Calculations on sulfur on the phosphorus site neighboring a vacancy on the gallium sublattice (S_P–V_Ga) in GaP (charge 0, spin 1, about C3v symmetry, nucleus: Ga with 4 P at 2.34 to 2.37 Å, 2.34 Å from the atom with the most spin, mean of 3 alike) with r2SCAN on HSE06 geometries (remark: the isotropic part lacks core polarization; in a test radical the isotropic part was over 25% off the all-electron value) yield a ⁶⁹Ga isotropic hyperfine coupling of -21.6 MHz and a b(⁶⁹Ga) (axial hf term, A∥ = a + 2b) of 0.70 MHz.
With HSE06, we obtain for boron on the gallium site neighboring manganese on the gallium site (B_Ga–Mn_Ga) in GaN (charge +1, spin 3/2, about C1 symmetry, nucleus: Ga with 4 N at 1.93 to 2.00 Å, 3.25 Å from the atom with the most spin) (remark: the isotropic part lacks core polarization) a ⁶⁹Ga isotropic hyperfine coupling of 25.6 MHz and a b(⁶⁹Ga) (axial hf term, A∥ = a + 2b) of 1.46 MHz.
Calculations on Si on As's site next to a vacancy of Ga in zinc-blende GaAs [F-43m] (charge -1, spin 1/2, about Cs symmetry, nucleus: Ga with 4 As at 2.45 to 2.48 Å, 6.04 Å from the atom with the most spin, mean of 2 alike) with DD-PBE0 on HSE06 geometries (remark: this charge is never the stable one; the isotropic part lacks core polarization) yield a ⁶⁹Ga isotropic hyperfine coupling of 64.2 MHz and a b(⁶⁹Ga) (axial hf term, A∥ = a + 2b) of 4.60 MHz.
Calculations on fluorine on the oxygen site neighboring iron on the gallium site (F_O–Fe_Ga) in beta-Ga₂O₃ (charge +1, spin 5/2, on the O site with 3 Ga at a mean 1.91 Å and the Ga site with 6 O at a mean 2.00 Å, about C1 symmetry, nucleus: Ga with 4 O at 1.83 to 1.86 Å, 3.35 Å from the atom with the most spin) with DD-PBE0 on HSE06 geometries (remark: the isotropic part lacks core polarization) yield a ⁶⁹Ga isotropic hyperfine coupling of 6.34 MHz and a b(⁶⁹Ga) (axial hf term, A∥ = a + 2b) of 0.87 MHz.